Calculated properties

Q: What does PET-OMat-S (machine-learned potential) give for orthorhombic GaN5Sc2Y2 (Immm, no. 71)?
A: The atomic volume is 13 Å3/atom.

Task: estimate the optB88-vdW result for monoclinic CoFe2Ni3 (P2/m, no. 10).
Answer: net spin moment 1.4 Bohr magnetons per atom

Q: What does HSE06 give for tetragonal AgAlGeS4 (I-4, no. 82)?
A: The formation enthalpy is -0.7 eV/atom.

Task: estimate the r2SCAN+SOC result for trigonal F6NaRbZn (P312, no. 149) (remark: doubtful: a missing or small moment may come from starting with too little spin, or none).
Answer: DOS near E_F (about ±0.2 eV) 1.222 states/eV per atom

Task: estimate the PET-OMat-S (machine-learned potential) result for tetragonal AgAu2In (I4/mmm, no. 139).
Answer: bulk modulus 94 GPa

Task: estimate the r2SCAN+D3(BJ) result for ZrTiPtSe6 (P3m1).
Answer: lowest zone-center optical phonon frequency (negative if imaginary) 23.20 cm-1

Task: estimate the LDA result for tetragonal AgInS4Sn (I-4, no. 82) (remark: without LO-TO splitting).
Answer: highest optical phonon frequency at Γ 343 cm-1

Q: What does r2SCAN give for orthorhombic InLuN4Sc2 (Pmmm, no. 47)?
A: The lowest zone-center optical phonon frequency (negative if imaginary) is 112.5 cm-1, the orientation-averaged phonon thermal conductivity at 300 K is 12.18 W/m-K and the Tr(κ_L)/3 at 300 K with zero isotopic mass variance is 12.19 W/m-K.

Q: What does SOGGA11 give for MgZn2WN4 (I-42m) (remark: doubtful)?
A: The electron effective mass m* is 0.68 mₑ.

Task: estimate the HSE06 result for Cu3Au-type GeMn3 (-2% equibiaxial strain in (001)) (remark: doubtful; without LO-TO splitting).
Answer: highest optical phonon frequency at Γ 229 cm-1

Task: estimate the revTPSS result for tetragonal AlC2Zr (P4/mmm, no. 123).
Answer: DOS near E_F (about ±0.2 eV) 0.613 states/eV per atom and avg. Fermi velocity v_F 4.363 10⁵ m/s

Task: estimate the LDA result for NbTa3 (Immm) (at 8 GPa).
Answer: atomic volume 17 Å3/atom

Task: estimate the HSE06 result for monoclinic CGe3Pb2Si2 (Cm, no. 8).
Answer: calculated band gap E_g 0.0 eV

Q: What does r2SCAN give for monoclinic Mn2V (C2/m, no. 12) (remark: doubtful)?
A: The lowest zone-center optical phonon frequency (negative if imaginary) is 114.9 cm-1.

Task: estimate the r2SCAN result for hexagonal N2TaTi (P-62m, no. 189).
Answer: crystallographic density D_x 10.42 g cm⁻³, mean nearest-neighbour distance 2.180 angstrom, lattice parameter a 5.047 angstrom, unit-cell edge length c 5.565 angstrom and ⟨d_NN⟩ (Ti site, 6-fold coordination) 2.182 angstrom

Task: estimate the SevenNet-l3i5 (machine-learned potential) result for rhombohedral AsCuSeSn (R3m, no. 160).
Answer: lowest zone-center optical phonon frequency (negative if imaginary) 38.43 cm-1